DFT results

With r²SCAN, we obtain for hexagonal Hf<sub>5</sub>ZnSb<sub>3</sub> (P6<sub>3</sub>/mcm) a density of 12.08 g/cm^3, an energy above the convex hull of competing phases of -28 meV/atom, an atomisation energy per atom of 5.15 eV atom⁻¹ and a N(E<sub>F</sub>) of 0.41 per eV per atom.
With r²SCAN, we obtain for monoclinic cobalt diarsenide (P2<sub>1</sub>/c) a formation energy from the elements of -0.28 eV atom⁻¹. Experiment gives it a formation enthalpy of -92.1 kJ/mol.
With r²SCAN, we obtain for NaAlP (C2/m) a bulk elastic modulus of 44 GPa.
With r²SCAN, we obtain for a (111)-oriented surface of monoclinic Ca<sub>4</sub>Ni<sub>3</sub>C<sub>5</sub> (C2/m) (treated as non-magnetic) a surface energy σ of 1.06 J m-2.
Calculations on monoclinic MnFeGe<sub>2</sub> (P2<sub>1</sub>) (double counting: fixed, bands: r2scan, kelvin: 600) with r²SCAN+DMFT at 600 K with a fixed double counting, paramagnetic yield a charge gap of the paramagnetic DMFT solution of 0.0 eV, a long-time μ<sub>loc</sub> (DMFT) of 1.64 μB and a largest single-axis instantaneous local moment from dynamical mean-field theory of 2.48 μB.
With PBEsol+DMFT at 600 K with a fixed double counting, paramagnetic, we obtain for orthorhombic Ti<sub>4</sub>NbIn<sub>3</sub> (Cmmm) (double counting: fixed, bands: pbesol, kelvin: 600) a charge gap of the paramagnetic DMFT solution of 0.0 eV, a DMFT mass enhancement 1/Z of 1.20, an electronic specific heat coefficient γ per formula unit from dynamical mean-field theory of 9.5 mJ/(mol K²), a largest PM-state long-lived site magnetic moment along one axis calculated with DMFT of 0.10 μB and a largest single-axis instantaneous local moment from dynamical mean-field theory of 1.70 μB.
With PBEsol, we obtain for tetragonal MgCoGe (P4/nmm) a bulk elastic modulus of 101 GPa.
Calculations on Ca2V3O8 (C2/m) with r²SCAN+U+rVV10 yield a formation energy from the elements of -2.84 eV atom⁻¹.